Simulation summary

transition-state theory on HSE06-D3(BJ)//r²SCAN+rVV10 predicts that the reaction [C2H3O2]* + Ta(NMe2)5 → NMe2* + [C2H3O2]Ta(NMe2)4 (Ta(NMe2)5 = pentakis(dimethylamido)tantalum) at a full inhibitor layer of acetic acid (bound by AcOH + OH* → C2H3O2* + H2O; 0.7 per nm²) on methylated amorphous SiO2 with 2.8 Si-CH3/nm² and 1.4 OH/nm² (model of SiOCH) (1.45 nm² cell, gas at 10 Pa) (remark: not checked against measurements; one patch of a glass that a learned potential made; the slab may have a lower form; with estimated vibrations) has a log10(net TOF / s⁻¹) at 150 °C, without competing reactions of -20.7, a log10(net TOF / s⁻¹) at 250 °C, without competing reactions of -17.1 and a log10(net TOF / s⁻¹) at 350 °C, without competing reactions of -14.7.